Simulation summary

Compound  Case  Functional  Remark  Energy of the transition state relative to the gas-phase reactant [eV]
F atom transfer from adsorbed SiFI3 to the Si-terminated TaSi2(10-12) surface, leaving SiI3*  -  RPBE//rev-vdW-DF2  the path may rise further; only an estimate, as no saddle converged; further bonds break past the saddle  0.76
C2H6* dissociation to 2 CH3* on Rh(111)  -  RPBE//rev-vdW-DF2  -  2.57
(CH3)2NNH2(ads) → CH3N(CH2)NH2(ads) + H(ads) on Ir(111) at a F precoverage of 11.6 nm⁻²  slab cell with a surface area of 1.03 nm²  rev-vdW-DF2  this method missed its lab check on clean surfaces' barriers; any barrier to entering the layer is left out  -3.57
the reaction cyclo[CH(SiCl3)CHCHCHCH]* → (Cp)* + SiCl3* on Si-terminated C54-TiSi2(111)  -  RPBE//rev-vdW-DF2  a lower path, on which other bonds change too, may exist  1.92